Simulation summary

Compound	System	Functional	Total spin-up minus spin-down population of the S atoms [electrons]	Total spin-up minus spin-down population of the Si atoms [electrons]
Si	S_Si–Va_Si complex, charge +1, spin 1/2, about Cs symmetry	DD-PBE0 on HSE06 geometries	0.01	0.99